Compound, System, Functional, Remark, Result
Ru(0001) fully covered with fcc-site H, "surface Ru atom (bonded to 4 H and 9 Ru; 0.1 Å above the adsorbate-free surface's top heavy atom) beside intact adsorbed NH2, coverage 0.99 per nm²", RPBE ΔSCF on r²SCAN+rVV10 geometries, "at best metastable, as a reacted form is lower; a bond of the surface opens", binding energy Eb of the ruthenium 3d5/2 level with respect to the Fermi energy after calibration to one experimental line 279.98 eV; Ru 3d5/2 CLS relative to the substrate component -0.02 eV
clean (110) surface of RuAl, "surface Ru atom (bonded to 6 Al and 4 Ru, and to N and Si of the adsorbate; 0.2 Å above the adsorbate-free surface's top heavy atom; one of 2 alike) beside intact adsorbed SiH2(NMe2)2, coverage 1.00 per nm²", PBEsol ΔSCF on r²SCAN+rVV10 geometries, "its lab check passed, but had no case like this; its calibration, in a metal, may not carry over; at best metastable, as a reacted form is lower", binding energy Eb of the ruthenium 3d5/2 level with respect to the Fermi energy after calibration to one experimental line 279.01 eV